| compound | space group | case | method | remark | result |
|---|---|---|---|---|---|
| α-quartz silicon(IV) oxide | P3221 | interstitial Cu atom neighboring a B substitutional on Si (Cu(i)–B(Si)) | PBE0 | the host may rearrange around B_Si–Cu_i(-2); the host may rearrange around Cu_i(-1) | binding energy Eb (positive = bound) for B(Si)⁻ + Cu(i)⁻ ⇌ (B(Si)-Cu(i))²⁻ 0.03 eV |
| hafnium zirconate (HfZrO4) | Pc | missing Hf atom neighboring a Si substitutional on Hf (v(Hf)–Si(Hf)), atomically ordered alloy | PBE0 | the host may rearrange around Si_Hf–v_Hf(0); v_Hf(0) can rearrange into a lower defect; the host may rearrange around v_Hf(0); v_Hf can rearrange into a lower defect | binding energy Eb (positive = bound) for Si(Hf)⁰ + v(Hf)⁰ ⇌ (Si(Hf)-v(Hf))⁰ 1.28 eV |
| m-zirconium oxide | - | Ti substitutional on Zr neighboring a C substitutional on O (Ti(Zr)–C(O)) | DFT-r2SCAN | the host may rearrange around C_O(+4) | binding energy Eb (positive = bound) for C(O)⁴⁺ + Ti(Zr)⁰ ⇌ (C(O)-Ti(Zr))⁴⁺ 0.80 eV |
| monoclinic hafnium dioxide | P21/c | interstitial H atom neighboring a C substitutional on O (H(i)–C(O)) | DFT-HSE06 | C_O–H_i(+5) may not be converged | binding energy Eb (positive = bound) for C(O)⁴⁺ + H(i)⁺ ⇌ (C(O)-H(i))⁵⁺ -0.40 eV |
| h-boron nitride | P63/mmc | Mg substitutional on B neighboring a Mg substitutional on B (Mg(B)–Mg(B)) | DFT-r2SCAN | the host may rearrange around Mg_B–Mg_B(+1); Mg_B–Mg_B can rearrange into a lower defect | binding energy Eb (positive = bound) for Mg(B)⁰ + Mg(B)⁺ ⇌ (Mg(B)-Mg(B))⁺ 2.43 eV |
| monoclinic gallia | - | Be substitutional on Ga neighboring an Al substitutional on Ga (Be(Ga)–Al(Ga)) | PBE0 | - | binding energy Eb (positive = bound) for Al(Ga)⁰ + Be(Ga)⁺ ⇌ (Al(Ga)-Be(Ga))⁺ 0.01 eV; binding energy Eb (positive = bound) for Al(Ga)⁰ + Be(Ga)⁰ ⇌ (Al(Ga)-Be(Ga))⁰ -0.01 eV; binding energy Eb (positive = bound) for Al(Ga)⁰ + Be(Ga)⁻ ⇌ (Al(Ga)-Be(Ga))⁻ -0.02 eV |